Calculated properties

Ir in Fm-3m, cubic, interstitial-interstitial C–H complex, 108-site supercell, 4.70 Å apart, sharing no host neighbours, C beside 6 Ir, H beside 6 Ir; r2SCAN meta-GGA; change in the relaxation volume on pairing: 0.0 Å³; largest displacement of a host atom: 0.11 Å; Bader charge of C: -0.61 e; shortest C-Ir distance: 2.03 Å; Bader charge of H: 0.01 e; shortest H-Ir distance: 1.93 Å
Cu in Fm-3m, cubic, pair of S atoms, each substituting for Cu,, 108-site supercell, 4.45 Å apart, on lattice sites 4.37 Å apart, sharing 2 host neighbours; r2SCAN meta-GGA; change in the relaxation volume on pairing: -0.2 Å³; largest displacement of a host atom: 0.05 Å; Bader charge of S: -0.75 e; shortest S-Cu distance: 2.53 Å; displacement of S off the lattice site: 0.04 Å